First-principles data

[HSE06] monoclinic (P21/c) Hf0.75Zr0.25O2 with Ca on 6.25% of the cation sites and compensating vacancies on 3.12% of the O sites, stress-free, one quasi-random Hf23Zr7Ca2O62 cell (remark: not checked against measurements): calculated band gap (counting any defect levels) = 5.37 eV
[r2SCAN] tetragonal (P42/nmc) HfO2 with Li on 6.25% of the cation sites and compensating vacancies on 4.69% of the O sites, stress-free, one quasi-random Hf30Li2O61 cell (remark: not checked against measurements; the tetragonal cell is distorted, and is tetragonal only on average): calculated band gap (counting any defect levels) = 4.69 eV
[HSE06 on r²SCAN+rVV10 geometries] wurtzite Al0.67Sc0.33N with Zn on 8.33% of the cation sites and O on 8.33% of the anion sites, stress-free, one quasi-random Al28Sc16Zn4N44O4 cell, uniform polarization reversal through the layered hexagonal structure: calculated band gap (at the transition state) = 2.87 eV
[HSE06 on r²SCAN+rVV10 geometries] wurtzite AlN with Ga on 8.33% of the cation sites and La on 8.33% of the cation sites, stress-free, one quasi-random Al40Ga4La4N48 cell, uniform polarization reversal through the layered hexagonal structure: calculated band gap (at the transition state) = 3.48 eV
[HSE06 on r²SCAN+rVV10 geometries] germanium-doped, cation-deficient ZnO, hexagonal BN-like polymorph with planarity enforced, 4.17% dopant and 4.17% compensating vacancies on cation sites, stress-free, one quasi-random Zn44Ge2O48 cell (remark: this method missed its lab check): calculated band gap (counting any defect levels) = 2.57 eV
[r²SCAN+rVV10] non-polar orthorhombic (Pbcn) Hf0.5Zr0.5O2 with Sn on 6.25% of the cation sites, clamped to the polar phase's (001) plane at -2% biaxial strain, in its own lowest orientation, one quasi-random Hf15Zr15Sn2O64 cell (remark: not checked against measurements): calculated band gap (counting any defect levels) = 4.85 eV
[r2SCAN] antipolar orthorhombic (Pbca) ZrO2 with Be on 3.12% of the cation sites and compensating vacancies on 1.56% of the O sites, clamped to the polar phase's (001) plane at -2% biaxial strain, in its own lowest orientation, one quasi-random Zr31BeO63 cell (remark: not checked against measurements): calculated band gap (counting any defect levels) = 4.21 eV
[LDA] zb-Al0.67Sc0.33N:Zn,Hf with Zn on 8.33% and Hf on 8.33% of cation sites, stress-free, one quasi-random Al24Sc16Hf4Zn4N48 cell (remark: the same calculation in HSE06 missed its lab check): calculated band gap (counting any defect levels) = 1.80 eV
[HSE06 on r²SCAN+rVV10 geometries] t-phase HfO2 (P42/nmc) with 12.5% La (cation-site basis) and 3.12% compensating O vacancies (O-site basis), clamped to the polar phase's (001) plane at +2% biaxial strain, in its own lowest orientation, one quasi-random Hf28La4O62 cell (remark: not checked against measurements; the tetragonal cell is distorted, and is tetragonal only on average): calculated band gap (counting any defect levels) = 5.71 eV
[HSE06 on r²SCAN+rVV10 geometries] bilayer of GaSe-type Ga2SeTe (Se-Ga-Ga-Te from the bottom) in AbbA CbbC stacking, sites lettered from the bottom, anions in capitals (remark: not checked against measurements): calculated band gap = 1.72 eV
[HSE06 on r²SCAN+rVV10 geometries] Ca-Hf co-doped wurtzite AlN with 8.33% Ca and 8.33% Hf on the cation sites, (0001) film at 0% biaxial strain, one quasi-random Al40Ca4Hf4N48 cell, lowest unconstrained path found for polarization reversal in 48 formula units: calculated band gap (at the transition state) = 3.94 eV
[HSE06 on r²SCAN+rVV10 geometries] monoclinic (P21/c) ZrO2 with Zn on 6.25% of the cation sites and W on 6.25% of the cation sites, stress-free, one quasi-random Zr28Zn2W2O64 cell (remark: not checked against measurements): calculated band gap (counting any defect levels) = 4.00 eV
[r²SCAN+rVV10] antipolar Pbca-ZrO2 with 6.25% of the host cations replaced by gallium and 1.56% of the oxygen sites left vacant to compensate, clamped to the polar phase's (001) plane at +3% biaxial strain, in its own lowest orientation, one quasi-random Zr30Ga2O63 cell (remark: not checked against measurements): calculated band gap (counting any defect levels) = 4.00 eV
[HSE06 on r²SCAN+rVV10 geometries] polar Pca2₁ Hf0.5Zr0.5O2 with cation-site fractions of 6.25% Al and 6.25% Ta, (001) film at 0% biaxial strain, one quasi-random Hf14Zr14Al2Ta2O64 cell (remark: not checked against measurements): calculated band gap (counting any defect levels) = 5.36 eV
[HSE06 on r²SCAN+rVV10 geometries] rock salt GaN with Li on 16.7% of the cation sites and Ta on 16.7% of the cation sites, stress-free, one quasi-random Ga32Li8Ta8N48 cell (remark: this method missed its lab check): calculated band gap (counting any defect levels) = 2.62 eV
[HSE06 on r²SCAN+rVV10 geometries] α-In2Se3-type monolayer In2S2Se (S-In-S-In-Se, bottom to top), the polar form is the one with its fourfold metal below, in the reversed form with its fourfold metal above, on the polar form's lattice (remark: not checked against measurements): calculated band gap = 2.33 eV